Relaxed structures from a DFT study of Fe on N's site in free-standing monolayer h-BN

They can include metastable forms and reference structures, such as a clean host or a free molecule. Learned potentials proposed many of the starting structures, and made any amorphous part.

A slab (B81FeN80, net moment 3 μB), relaxed in HSE06:
162
Lattice="22.4557 0 0 -11.2278 19.4472 0 0 0 16" pbc="T T F"
N -1.248 12.244 7.038
N 1.248 12.244 7.037
B -2.495 12.964 7.042
B 0 12.964 7.033
B 2.495 12.965 7.041
N -2.496 14.405 7.039
N 0 14.405 7.03
N 2.496 14.405 7.039
B -1.248 15.126 7.035
B 1.248 15.126 7.035
N -1.248 16.566 7.04
N 1.248 16.566 7.04
B 0 17.287 7.043
B 7.484 0 7.091
B 9.98 0 7.064
B 12.476 0 7.065
B 14.972 0 7.094
N 7.483 1.441 7.103
N 9.98 1.441 7.077
N 12.476 1.441 7.079
N 14.973 1.441 7.106
B 6.235 2.16 7.138
B 8.731 2.161 7.093
B 11.228 2.161 7.083
B 13.725 2.161 7.096
B 16.221 2.16 7.142
N 6.235 3.6 7.141
N 8.731 3.601 7.103
N 11.228 3.601 7.094
N 13.724 3.601 7.105
N 16.221 3.6 7.146
B 7.483 4.321 7.118
B 9.98 4.321 7.1
B 12.476 4.321 7.102
B 14.972 4.321 7.122
N 4.988 5.76 7.14
N 7.484 5.761 7.115
N 9.98 5.762 7.106
N 12.476 5.762 7.107
N 14.972 5.761 7.119
N 17.468 5.76 7.145
B -3.74 6.48 7.139
B 3.74 6.48 7.136
B 6.236 6.481 7.117
B 8.732 6.482 7.108
B 11.228 6.482 7.107
B 13.724 6.482 7.111
B 16.22 6.481 7.121
N -3.741 7.92 7.103
N -1.247 7.921 7.107
N 1.247 7.921 7.105
N 3.742 7.92 7.099
N 6.237 7.922 7.1
N 8.732 7.923 7.105
N 11.228 7.923 7.108
N 13.723 7.923 7.107
N 16.219 7.922 7.104
B -4.989 8.642 7.094
B -2.495 8.642 7.089
B 0 8.642 7.089
B 2.495 8.642 7.087
B 4.989 8.642 7.09
B 7.485 8.643 7.098
B 9.98 8.643 7.106
B 12.476 8.643 7.108
B 14.971 8.643 7.101
N -4.99 10.083 7.077
N -2.495 10.082 7.063
N 0 10.082 7.058
N 2.495 10.082 7.061
N 4.99 10.083 7.074
N 7.485 10.084 7.092
N 9.98 10.084 7.106
N 12.475 10.084 7.107
N 14.971 10.084 7.094
B -6.238 10.804 7.082
B -3.743 10.803 7.063
B -1.247 10.803 7.052
B 1.248 10.803 7.051
B 3.743 10.803 7.06
B 6.238 10.804 7.079
B 8.733 10.805 7.1
B 11.228 10.805 7.11
B 13.723 10.805 7.102
N -6.238 12.245 7.078
N -3.743 12.244 7.052
N 3.743 12.244 7.05
N 6.238 12.245 7.076
N 8.733 12.246 7.104
N 11.228 12.246 7.119
N 13.722 12.246 7.105
B -7.486 12.966 7.095
B -4.991 12.965 7.064
B 4.991 12.965 7.062
B 7.486 12.966 7.094
B 9.981 12.967 7.122
B 12.475 12.967 7.122
N -7.487 14.408 7.105
N -4.991 14.406 7.065
N 4.991 14.406 7.065
N 7.487 14.408 7.105
N 9.981 14.408 7.146
N 12.475 14.408 7.146
B -8.734 15.129 7.141
B -6.238 15.127 7.092
B -3.743 15.126 7.054
B 3.743 15.126 7.054
B 6.239 15.127 7.092
B 8.734 15.129 7.142
N -6.239 16.567 7.11
N -3.743 16.567 7.062
N 3.744 16.567 7.063
N 6.239 16.567 7.112
B -4.991 17.287 7.093
B -2.496 17.287 7.054
B 2.496 17.287 7.055
B 4.991 17.287 7.095
N -4.991 18.727 7.109
N -2.496 18.727 7.065
N 0 18.727 7.054
N 2.496 18.727 7.067
N 4.992 18.727 7.112
B 4.99 0 7.164
B 17.466 0 7.168
N 4.986 1.44 7.176
N 17.47 1.44 7.181
N 3.739 3.599 7.241
N 18.716 3.599 7.245
B 4.987 4.32 7.172
B 17.469 4.32 7.177
N -2.492 5.758 7.178
N 0 5.762 7.207
N 2.492 5.758 7.175
B -1.247 6.482 7.163
B 1.247 6.482 7.162
B 11.228 15.13 7.177
N -8.735 16.571 7.18
N 8.735 16.571 7.181
N 11.228 16.57 7.246
B -7.485 17.287 7.166
B 7.485 17.287 7.168
N -7.485 18.727 7.209
N 7.485 18.727 7.212
B 3.74 2.159 7.26
B 18.716 2.159 7.264
B -2.492 4.319 7.263
B 0 4.328 7.33
B 2.492 4.319 7.26
B -9.98 17.291 7.264
B 9.981 17.291 7.265
B -8.727 19.444 7.331
B 8.727 19.444 7.333
N 2.494 1.435 7.383
N 19.962 1.435 7.386
N -1.242 3.602 7.385
N 1.242 3.602 7.383
N -9.977 18.732 7.385
N 9.977 18.732 7.386
B 1.278 2.177 7.627
B 21.178 2.177 7.629
B 11.228 19.415 7.626
Fe 0.001 1.444 8.97

A slab (B81FeN80, charge +2, net moment 3 μB), relaxed in rev-vdW-DF2:
162
Lattice="22.5838 0 0 -11.2919 19.5581 0 0 0 16" pbc="T T F"
N 11.292 3.622 7.043
B 10.038 4.348 7.046
B 12.546 4.348 7.045
N 10.038 5.795 7.032
N 12.546 5.795 7.031
B 8.786 6.521 7.044
B 11.292 6.519 7.022
B 13.798 6.521 7.043
N 8.783 7.968 7.033
N 11.292 7.968 7.016
N 13.801 7.968 7.031
B 7.53 8.692 7.047
B 10.037 8.693 7.023
B 12.547 8.693 7.022
B 15.054 8.692 7.045
N 7.528 10.141 7.045
N 10.037 10.141 7.033
N 12.546 10.141 7.032
N 15.055 10.141 7.043
B 8.784 10.864 7.048
B 11.292 10.862 7.045
B 13.8 10.864 7.046
N 0 14.487 7.047
B 7.532 0.001 7.135
B 10.037 0.001 7.068
B 12.547 0.001 7.069
B 15.052 0.001 7.136
N 10.037 1.449 7.065
N 12.546 1.449 7.065
N 15.054 1.45 7.135
N 7.53 1.45 7.135
B 8.787 2.175 7.088
B 11.292 2.173 7.054
B 13.797 2.175 7.088
N 8.783 3.623 7.075
N 13.801 3.623 7.075
B 7.534 4.349 7.106
B 15.05 4.349 7.105
N 7.529 5.796 7.082
N 15.054 5.796 7.081
B 6.278 6.524 7.107
B 16.305 6.524 7.106
N -3.766 7.969 7.136
N 3.766 7.969 7.138
N 6.274 7.968 7.077
N 16.309 7.968 7.075
B -2.512 8.696 7.137
B 2.512 8.696 7.138
B 5.023 8.695 7.091
B 17.561 8.695 7.088
N -5.019 10.141 7.065
N -2.51 10.14 7.092
N 0 10.139 7.106
N 2.51 10.14 7.093
N 5.019 10.141 7.068
B -6.274 10.865 7.054
B -3.765 10.865 7.069
B -1.256 10.866 7.084
B 1.256 10.866 7.084
B 3.765 10.865 7.072
B 6.274 10.865 7.057
N -6.274 12.314 7.065
N -3.764 12.314 7.06
N -1.255 12.313 7.059
N 1.255 12.313 7.06
N 3.764 12.314 7.062
N 6.274 12.314 7.068
N 8.783 12.313 7.077
N 11.292 12.313 7.083
N 13.801 12.313 7.076
B -5.02 13.038 7.069
B -2.509 13.039 7.057
B 0 13.037 7.053
B 2.509 13.039 7.058
B 5.02 13.038 7.072
B 7.528 13.034 7.091
B 10.036 13.032 7.108
B 12.548 13.032 7.107
B 15.056 13.034 7.088
N -7.528 14.485 7.136
N -5.02 14.488 7.091
N -2.51 14.488 7.058
N 2.51 14.488 7.059
N 5.02 14.488 7.093
N 7.528 14.485 7.138
B -6.272 15.208 7.136
B -3.764 15.21 7.082
B -1.256 15.213 7.052
B 1.256 15.213 7.053
B 3.764 15.21 7.084
B 6.272 15.208 7.138
N -3.766 16.662 7.103
N -1.256 16.661 7.058
N 1.256 16.661 7.058
N 3.766 16.662 7.105
B -2.508 17.386 7.082
B 0 17.385 7.056
B 2.508 17.386 7.083
N -2.511 18.835 7.09
N 0 18.834 7.059
N 2.511 18.835 7.091
B 6.285 2.178 7.193
B 16.299 2.178 7.193
N 6.276 3.623 7.174
N 16.308 3.623 7.173
B 5.033 4.354 7.226
B 17.551 4.354 7.225
N 5.021 5.797 7.175
N 17.562 5.797 7.173
B 3.774 6.527 7.195
B 18.81 6.527 7.193
N -1.255 7.966 7.188
N 1.255 7.966 7.189
B 0 8.694 7.161
N 10.037 14.484 7.175
N 12.547 14.484 7.174
B 8.781 15.2 7.195
B 11.292 15.196 7.226
B 13.803 15.2 7.194
N -6.275 16.661 7.187
N 6.275 16.661 7.189
B -5.017 17.384 7.159
B 5.017 17.384 7.16
N -5.02 18.835 7.187
N 5.02 18.835 7.188
B 5.03 0 7.273
B 17.554 0 7.274
N 5.025 1.45 7.283
N 17.559 1.45 7.283
N 3.771 3.626 7.345
N 18.813 3.626 7.344
N -2.514 5.8 7.284
N 2.514 5.8 7.285
B -1.26 6.529 7.275
B 1.26 6.529 7.275
N -8.781 16.654 7.283
N 8.781 16.654 7.285
N 11.292 16.653 7.345
B -7.522 17.375 7.274
B 7.522 17.375 7.275
N -7.527 18.833 7.35
B 3.797 2.183 7.387
B 18.787 2.183 7.387
B 2.534 4.37 7.388
B 20.049 4.37 7.387
N 0 5.796 7.351
B 10.03 17.352 7.388
B 12.554 17.352 7.387
N 7.527 18.833 7.351
B 0 4.374 7.503
B -8.758 19.544 7.502
B 8.758 19.544 7.503
N 2.53 1.447 7.559
N 20.054 1.447 7.559
N -1.263 3.641 7.559
N 1.263 3.64 7.56
N -10.025 18.817 7.559
N 10.025 18.817 7.56
B 1.367 2.237 7.757
B 21.217 2.238 7.757
B 11.292 19.429 7.757
Fe -0.001 1.449 8.984

A slab (B81FeN80, charge +1, net moment 2 μB), relaxed in rev-vdW-DF2:
162
Lattice="22.5838 0 0 -11.2919 19.5581 0 0 0 16" pbc="T T F"
B 10.038 0.001 7.048
B 12.546 0.001 7.039
B 3.765 10.866 7.047
N -3.765 12.314 7.041
N -1.255 12.313 7.02
N 1.255 12.313 7.013
N 3.765 12.314 7.023
B -2.51 13.038 7.024
B 0 13.038 7.005
B 2.51 13.038 7.009
B 5.019 13.038 7.038
N -2.511 14.488 7.02
N 0 14.487 6.992
N 2.511 14.488 7.003
B -1.255 15.212 7.005
B 1.255 15.212 6.996
B 3.764 15.211 7.034
N -1.256 16.662 7.013
N 1.256 16.662 7.003
B 0 17.386 7.01
B 2.509 17.386 7.034
N 0 18.835 7.024
B 7.531 0.001 7.131
B 15.053 0.001 7.108
N 7.529 1.45 7.142
N 10.037 1.45 7.06
N 12.547 1.45 7.052
N 15.055 1.45 7.121
B 8.786 2.175 7.096
B 11.292 2.175 7.053
B 13.798 2.175 7.082
N 8.783 3.623 7.096
N 11.292 3.623 7.057
N 13.801 3.623 7.084
B 7.533 4.349 7.132
B 10.039 4.348 7.069
B 12.545 4.348 7.064
B 15.051 4.349 7.12
N 7.529 5.796 7.112
N 10.038 5.795 7.065
N 12.546 5.796 7.062
N 15.055 5.796 7.105
B 6.279 6.522 7.132
B 8.785 6.521 7.077
B 11.292 6.52 7.057
B 13.799 6.521 7.074
B 16.305 6.522 7.127
N -3.765 7.968 7.143
N 3.765 7.968 7.141
N 6.274 7.968 7.095
N 8.783 7.968 7.064
N 11.292 7.968 7.054
N 13.801 7.968 7.065
N 16.31 7.968 7.097
B -5.022 8.694 7.1
B -2.512 8.695 7.134
B 2.512 8.695 7.13
B 5.022 8.694 7.095
B 7.53 8.693 7.068
B 10.038 8.692 7.056
B 12.546 8.692 7.058
B 15.054 8.693 7.073
N -5.019 10.141 7.07
N -2.51 10.139 7.077
N 0 10.138 7.08
N 2.51 10.139 7.07
N 5.019 10.141 7.059
N 7.529 10.141 7.056
N 10.038 10.141 7.061
N 12.546 10.141 7.065
N 15.055 10.141 7.067
B -6.275 10.865 7.066
B -3.765 10.866 7.06
B -1.255 10.866 7.057
B 1.255 10.866 7.052
B 6.275 10.865 7.051
B 8.783 10.863 7.063
B 11.292 10.863 7.073
B 13.801 10.863 7.073
N -6.274 12.314 7.07
N 6.274 12.314 7.05
N 8.783 12.314 7.083
N 11.292 12.313 7.104
N 13.801 12.314 7.096
B -7.528 13.035 7.1
B -5.019 13.038 7.06
B 7.528 13.035 7.081
B 10.037 13.033 7.119
B 12.547 13.033 7.126
N -7.528 14.486 7.143
N -5.02 14.488 7.078
N 5.021 14.488 7.052
N 7.529 14.486 7.12
B -6.273 15.209 7.134
B -3.764 15.211 7.057
B 6.273 15.209 7.107
N -3.766 16.662 7.081
N 3.767 16.662 7.056
B -2.509 17.385 7.052
B 5.017 17.384 7.124
N -2.511 18.835 7.071
N 2.511 18.835 7.053
B 6.283 2.177 7.21
B 16.301 2.177 7.189
N 6.276 3.623 7.198
N 16.309 3.623 7.181
B 17.554 4.353 7.239
N 5.021 5.796 7.198
N 17.563 5.796 7.19
B 3.772 6.526 7.209
B 18.812 6.526 7.206
N -1.255 7.966 7.187
N 1.255 7.966 7.186
B 0 8.695 7.151
N 10.038 14.485 7.18
N 12.546 14.485 7.189
B 8.781 15.202 7.188
B 11.292 15.199 7.238
B 13.803 15.201 7.205
N -6.275 16.661 7.187
N 6.276 16.662 7.159
B -5.016 17.384 7.151
N -5.02 18.835 7.187
N 5.021 18.835 7.159
B 5.028 -0.001 7.287
B 17.556 -0.001 7.261
N 5.025 1.45 7.301
N 17.56 1.45 7.278
B 5.03 4.353 7.253
N -2.513 5.8 7.296
N 2.513 5.8 7.301
B -1.259 6.528 7.285
B 1.259 6.528 7.286
N -8.781 16.655 7.296
N 8.781 16.655 7.277
B -7.523 17.377 7.285
B 7.523 17.378 7.261
N 7.527 18.833 7.345
B 3.793 2.181 7.415
B 18.791 2.181 7.396
N 3.771 3.626 7.374
N 18.813 3.625 7.359
B 2.531 4.367 7.414
B 20.053 4.367 7.406
N 0 5.796 7.368
N 11.292 16.653 7.359
B 10.03 17.356 7.396
B 12.553 17.356 7.406
N -7.527 18.833 7.368
B 0 4.371 7.534
B -8.761 19.546 7.534
B 8.76 19.545 7.518
N 2.531 1.447 7.597
N 20.052 1.446 7.582
N -1.265 3.641 7.592
N 1.264 3.642 7.597
N -10.025 18.815 7.591
N 10.024 18.815 7.582
B 1.364 2.236 7.826
B 21.218 2.235 7.817
B 11.29 19.431 7.817
Fe -0.004 1.447 9.008

A slab (B81FeN80, net moment 1 μB), relaxed in rev-vdW-DF2:
162
Lattice="22.5838 0 0 -11.2919 19.5581 0 0 0 16" pbc="T T F"
N 10.037 10.143 7.049
N 12.547 10.143 7.048
N 15.056 10.142 7.048
B -6.273 10.866 7.047
B -3.764 10.864 7.046
B -1.254 10.863 7.047
B 1.254 10.863 7.048
B 3.764 10.864 7.048
B 6.273 10.866 7.05
B 13.801 10.867 7.049
N -6.273 12.315 7.049
N -3.764 12.314 7.041
N -1.255 12.313 7.036
N 1.255 12.313 7.037
N 3.764 12.314 7.043
B -2.509 13.038 7.04
B 0 13.038 7.037
B 2.509 13.038 7.041
N -2.51 14.487 7.049
N 0 14.487 7.042
N 2.51 14.487 7.05
B 7.528 0 7.144
B 10.037 0 7.095
B 12.547 0 7.094
B 15.056 0 7.142
N 10.037 1.449 7.101
N 12.546 1.449 7.1
B 8.783 2.173 7.122
B 11.292 2.173 7.096
B 13.801 2.173 7.12
N 8.783 3.622 7.116
N 11.292 3.622 7.092
N 13.801 3.622 7.114
B 7.528 4.346 7.138
B 10.037 4.347 7.094
B 12.547 4.347 7.093
B 15.056 4.346 7.135
N 7.528 5.795 7.113
N 10.037 5.795 7.081
N 12.547 5.795 7.08
N 15.056 5.795 7.109
B 6.273 6.519 7.118
B 8.782 6.52 7.084
B 11.292 6.52 7.071
B 13.802 6.52 7.082
B 16.311 6.518 7.113
N -3.764 7.966 7.097
N -1.254 7.964 7.114
N 1.254 7.964 7.115
N 3.764 7.966 7.101
N 6.273 7.967 7.082
N 8.782 7.969 7.065
N 11.292 7.969 7.058
N 13.801 7.969 7.063
N 16.311 7.967 7.078
B -5.018 8.691 7.073
B -2.508 8.69 7.085
B 0 8.689 7.093
B 2.509 8.69 7.088
B 5.018 8.691 7.077
B 7.527 8.693 7.064
B 10.037 8.693 7.055
B 12.547 8.693 7.054
B 15.056 8.693 7.061
N -5.018 10.14 7.05
N -2.509 10.139 7.053
N 0 10.138 7.056
N 2.509 10.139 7.055
N 5.018 10.14 7.053
N 7.528 10.142 7.051
B 8.783 10.867 7.051
B 11.292 10.868 7.052
N 6.273 12.315 7.051
N 8.783 12.316 7.06
N 11.292 12.317 7.065
N 13.801 12.316 7.059
B -7.528 13.041 7.065
B -5.019 13.039 7.051
B 5.019 13.039 7.052
B 7.528 13.041 7.066
B 10.037 13.042 7.078
B 12.546 13.042 7.077
N -7.528 14.49 7.094
N -5.019 14.489 7.068
N 5.019 14.488 7.069
N 7.528 14.489 7.095
N 10.037 14.491 7.119
N 12.546 14.491 7.118
B -8.782 15.215 7.135
B -6.274 15.214 7.1
B -3.764 15.212 7.069
B -1.255 15.211 7.051
B 1.255 15.211 7.051
B 3.764 15.212 7.07
B 6.274 15.214 7.101
B 8.782 15.215 7.136
N -6.274 16.663 7.146
N -3.764 16.661 7.094
N -1.255 16.66 7.065
N 1.255 16.66 7.065
N 3.764 16.661 7.094
N 6.274 16.663 7.146
B -5.019 17.386 7.138
B -2.509 17.385 7.087
B 0 17.385 7.07
B 2.509 17.385 7.087
B 5.019 17.386 7.138
N -2.509 18.834 7.105
N 0 18.834 7.083
N 2.509 18.834 7.104
N 7.529 1.449 7.153
N 15.055 1.449 7.151
B 6.275 2.173 7.206
B 16.309 2.173 7.202
N 6.274 3.622 7.193
N 16.309 3.622 7.189
B 5.019 4.346 7.23
B 17.565 4.346 7.225
N -2.51 5.793 7.212
N 2.51 5.793 7.216
N 5.019 5.794 7.167
N 17.565 5.794 7.161
B -3.763 6.517 7.153
B -1.254 6.516 7.189
B 1.254 6.516 7.192
B 3.763 6.517 7.158
B 11.292 15.216 7.158
N -8.782 16.662 7.206
N 8.782 16.662 7.207
B -7.528 17.387 7.218
B 7.528 17.387 7.218
N -5.019 18.834 7.175
N 5.019 18.834 7.174
B 5.02 0 7.256
B 17.564 0 7.254
N 5.023 1.448 7.279
N 17.561 1.448 7.276
N 3.768 3.623 7.339
N 18.816 3.623 7.333
B -2.511 4.348 7.336
B 2.511 4.348 7.342
N 0 5.791 7.251
N 11.292 16.662 7.254
B -10.035 17.385 7.299
B 10.035 17.385 7.301
N -7.527 18.835 7.305
N 7.527 18.835 7.305
B 3.773 2.173 7.393
B 18.81 2.173 7.388
B 0 4.349 7.424
B 2.515 -0.002 7.467
B 20.068 -0.002 7.466
N -1.26 3.632 7.496
N 1.259 3.632 7.501
N -10.032 18.825 7.48
N 10.032 18.825 7.482
N 2.529 1.447 7.573
N 20.055 1.447 7.569
B 1.316 2.213 7.839
B 21.268 2.213 7.833
B 11.292 19.508 7.763
Fe -0.003 1.429 8.964

A slab (B81FeN80, charge -1, net moment 2 μB), relaxed in rev-vdW-DF2:
162
Lattice="22.5838 0 0 -11.2919 19.5581 0 0 0 16" pbc="T T F"
B -2.506 8.687 7.049
B 0 8.686 7.046
B 2.506 8.687 7.046
B 5.014 8.689 7.05
N -5.017 10.14 7.022
N -2.509 10.139 7.006
N 0 10.139 6.999
N 2.509 10.139 7.003
N 5.018 10.14 7.017
N 7.527 10.142 7.033
N 10.037 10.144 7.045
N 12.547 10.144 7.047
N 15.057 10.142 7.037
B -6.272 10.867 7.025
B -3.762 10.864 7.004
B -1.254 10.862 6.99
B 1.254 10.862 6.988
B 3.762 10.864 7
B 6.272 10.867 7.02
B 8.782 10.87 7.039
B 11.292 10.871 7.05
B 13.802 10.87 7.043
N -6.273 12.316 7.021
N -3.764 12.314 6.99
N -1.254 12.313 6.97
N 1.254 12.313 6.968
N 3.764 12.314 6.985
N 6.273 12.316 7.014
N 8.783 12.318 7.045
N 13.801 12.318 7.049
B -7.528 13.045 7.044
B -5.019 13.041 7.009
B -2.509 13.038 6.979
B 0 13.037 6.967
B 2.509 13.038 6.975
B 5.019 13.041 7.002
B 7.528 13.045 7.039
N -5.018 14.488 7.021
N -2.509 14.487 6.984
N 0 14.487 6.968
N 2.509 14.487 6.979
N 5.018 14.488 7.014
B -3.765 15.213 7.013
B -1.255 15.212 6.982
B 1.255 15.212 6.98
B 3.765 15.213 7.006
N -3.763 16.66 7.038
N -1.254 16.66 7
N 1.254 16.66 6.998
N 3.763 16.66 7.031
B -2.51 17.385 7.03
B 0 17.385 7.008
B 2.51 17.385 7.026
N 0 18.833 7.031
B 7.525 -0.001 7.103
B 10.036 -0.001 7.052
B 12.548 -0.001 7.05
B 15.059 -0.001 7.098
N 7.527 1.448 7.125
N 10.037 1.448 7.072
N 12.547 1.448 7.07
N 15.057 1.448 7.121
B 8.779 2.171 7.1
B 11.292 2.172 7.074
B 13.805 2.171 7.098
N 8.781 3.621 7.104
N 11.292 3.622 7.081
N 13.802 3.621 7.104
B 7.522 4.343 7.13
B 10.035 4.345 7.088
B 12.549 4.345 7.087
B 15.062 4.343 7.13
N 7.526 5.794 7.108
N 10.037 5.795 7.08
N 12.547 5.795 7.08
N 15.058 5.794 7.109
B -3.756 6.511 7.136
B 3.756 6.511 7.135
B 6.267 6.515 7.108
B 8.779 6.518 7.082
B 11.292 6.519 7.072
B 13.804 6.518 7.083
B 16.317 6.515 7.11
N -3.762 7.965 7.073
N -1.254 7.965 7.073
N 1.254 7.965 7.072
N 3.762 7.965 7.07
N 6.271 7.967 7.066
N 8.782 7.969 7.061
N 11.292 7.969 7.059
N 13.802 7.969 7.063
N 16.312 7.967 7.07
B -5.014 8.689 7.054
B 7.525 8.692 7.052
B 10.036 8.694 7.054
B 12.548 8.694 7.055
B 15.059 8.692 7.056
N 11.292 12.319 7.061
B 10.038 13.049 7.07
B 12.546 13.049 7.072
N -7.528 14.492 7.068
N 7.528 14.492 7.062
N 10.037 14.494 7.107
N 12.546 14.494 7.11
B -8.784 15.225 7.117
B -6.274 15.217 7.063
B 6.275 15.217 7.055
B 8.784 15.225 7.112
N -6.272 16.662 7.103
N 6.272 16.662 7.096
B -5.021 17.387 7.09
B 5.021 17.387 7.083
N -5.017 18.833 7.13
N -2.509 18.833 7.056
N 2.509 18.833 7.052
N 5.017 18.833 7.123
B 5.014 -0.001 7.213
B 17.57 -0.001 7.207
N 5.019 1.447 7.242
N 17.565 1.447 7.237
B 6.266 2.17 7.182
B 16.318 2.17 7.178
N 6.272 3.62 7.18
N 16.312 3.62 7.178
B 5.008 4.34 7.218
B 17.576 4.339 7.217
N -2.506 5.79 7.185
N 0 5.792 7.207
N 2.506 5.79 7.185
N 5.016 5.793 7.153
N 17.568 5.793 7.154
B -1.251 6.51 7.155
B 1.251 6.51 7.154
B 11.292 15.229 7.151
N -8.782 16.667 7.178
N 8.782 16.667 7.173
N 11.292 16.668 7.239
B -7.53 17.393 7.18
B 7.53 17.393 7.173
N 7.525 18.834 7.25
N 3.763 3.62 7.317
N 18.82 3.62 7.314
B -2.494 4.333 7.31
B 2.494 4.334 7.312
B -10.039 17.408 7.273
B 10.039 17.408 7.271
N -7.525 18.834 7.256
B 2.506 0.003 7.408
B 20.078 0.003 7.404
B 3.753 2.165 7.356
B 18.831 2.165 7.351
N -1.252 3.623 7.447
N 1.252 3.623 7.449
B 0 4.337 7.371
N -10.035 18.837 7.429
N 10.035 18.837 7.428
N 2.518 1.444 7.509
N 20.065 1.444 7.505
B -0.001 0.009 7.752
B 1.264 2.179 7.803
B 21.32 2.178 7.799
Fe -0.002 1.434 9.033
